Simulation summary

| compound | method | remark | result |
|---|---|---|---|
| WS₂ with 10^19.6 niobium dopant atoms per cubic centimetre, synthesized at 600 °C with the anion share set to 0 | HSE06 defect energies with mass action | in holes, at the solubility limit | log10 of the doping limit per cubic centimeter 18.41 |
| 3C-SiC:ClV⁺ with strain (%) = (+0.5, −0.5, +0.5) | r2SCAN | - | zero-phonon line (ZPL) 1.103 eV; Huang–Rhys parameter S 3.53; radiative recombination lifetime 54.2 ns |